Computed values

Y2GeTe4 (Pnma) by r2SCAN+rVV10 => net magnetic moment μ 0.00 Bohr magnetons per atom